Calculated properties

At the PBEsol on HSE06 geometries level, a B substitutional on C in 4H-silicon carbide (P6_3mc, no. 186) (4H polytype, charge +1, spin 1, on the quasi-cubic site of C, about Cs symmetry, nucleus: Si with 3 C at 1.87 to 1.88 Å and 1 B at 2.01 Å, 2.01 Å from the atom with the most spin) (remark: the ground state is unsure) shows an atomic spin population (Voronoi partitioning) of 0.063 electrons.
At the DD-PBE0 on HSE06 geometries level, Zr in an interstitial position in diamond cubic silicon (Fd-3m, no. 227) (charge +2, spin 1, about C3v symmetry, nucleus: Si with 4 Si at 2.35 to 2.36 Å, 5.97 Å from the atom with the most spin, mean of 3 alike) shows an atomic spin population (Voronoi partitioning) of 0.006 electrons.